Simulation summary

The Se_I defect in a sheet of I2Zn (1 in every 24 substituted) was studied in LDA (remark: doubtful: it includes the strain energy of another functional's geometry), where its energy of substitution equals 1.67 eV.
Sn substituting for Al (next to 2 Ir and 6 Rh) in IrRh2Al3 (space group C2/m) (1 in 12) was studied in PET-OMAD-S (machine-learned potential), where its energy of substitution equals 2.09 eV.
Within AM05, the Ga_Sn defect (site 2 of 4) in GeSi10Sn5 (space group P2) (1 in every 10 substituted) (remark: doubtful: it includes the strain energy of another functional's geometry) is found to have an energy of substitution of -0.10 eV.
Within PBEsol, the Pb_Al defect (site 1 of 4) in Al5Ti3 (space group Pmmm) (1 in every 20 substituted) is found to have an energy of substitution of 1.14 eV.
Within r2SCAN, the Mo_Re defect in ReTa (space group Cmmm) (1 in every 16 substituted) (remark: doubtful: it includes the strain energy of another functional's geometry) is found to have an energy of substitution of 0.01 eV.
Sb substituting for S in Ag2S (space group Cmcm) (1 in 8) was studied in PBE, where its energy of substitution equals 1.20 eV.
Al substituting for Ga in In3GaBr3 (space group Pm-3m) (1 in 4) was studied in SevenNet-0 (machine-learned potential), where its energy of substitution equals 0.24 eV.
The Bi_Ge defect (site 5 of 5) in Ge5Ni8Si3 (space group Pm) (1 in every 10 substituted) was studied in PBE, where its energy of substitution equals 1.76 eV.